PBEsol predicts that the fcc Rh(111) / C49 ZrSi2(001) junction (listed from the bottom up, matched at 17:4 surface cells, strained by up to 2.2%, each crystal's close-packed rows turned from the last one's by 11°) (remark: the same calculation in r2SCAN missed its lab check; an idealized interface) has a work of adhesion between lower Rh and upper ZrSi2 of 4.08 J/m². r2SCAN+rVV10 predicts that the coincidence interface of RuAl(110) with Si-terminated 3C-SiC(111) (matched at 13:20 surface cells, rotated by 16.1°, SiC strained by 0.8% and -1.3%) (remark: the same calculation in r2SCAN missed its lab check; an idealized interface; its electronic or magnetic state is unsure) has a work of adhesion of 4.27 J/m². r2SCAN gives the TaN(111)/Rh(111) contact (N-terminated rock-salt TaN, fcc Rh) (listed from the bottom up, matched at 3:4 surface cells, strained by up to 0.1%, each crystal's close-packed rows turned from the last one's by 30°) (remark: this method missed its lab check; an idealized interface; it has moments that may be an artifact; a lower structure may exist) a work of adhesion per unit area for rhodium atop TaN of 1.35 J/m². r2SCAN predicts that the bcc Mo(110)/TiN(111)/bcc Mo(110) junction with 11 atomic layers of N-terminated rock-salt TiN (listed from the bottom up, matched at 10:9:10 surface cells, strained by up to 0.9%, close-packed rows parallel) (remark: this method missed its lab check; an idealized interface) has an adhesion strength as work of adhesion, TiN to overlying Mo of 4.58 J/m².